| Formula | Symmetry | System | Theory | Position of the highest filled 4f level by r2SCAN+U [eV] | Position of the lowest empty 4f level by r2SCAN+U [eV] |
|---|---|---|---|---|---|
| rhombohedral ytterbia (Yb$_2$O$_3$) | R-3c, #167 | U: 5, valence: 3 | r2SCAN+U, with Yb³⁺ and U = 5 eV | -2.5 | 3.5 |